Simulation summary

| Compound | Symmetry | System | Method | Remark | Initial-state La 3d binding-energy shift from the perfect crystal (mean over 3 atoms 3.7 Å from the defect's centre) [eV] | Initial-state La 3d binding-energy shift from the perfect crystal (mean over 2 atoms 3.8 Å from the defect's centre) [eV] | Initial-state La 3d binding-energy shift from the perfect crystal (mean over 2 atoms 3.9 Å from the defect's centre, the lower in value of 2 sorts there) [eV] | Initial-state La 3d binding-energy shift from the perfect crystal (one atom 3.9 Å from the defect's centre, the higher in value of 2 sorts there) [eV] |
|---|---|---|---|---|---|---|---|---|
| hexagonal La2O3 | P-3m1 | Sn on La's site, charge -1 | r2SCAN meta-GGA | such values missed their lab check, which had only other elements | -0.12 | 0.13 | -0.13 | 0.12 |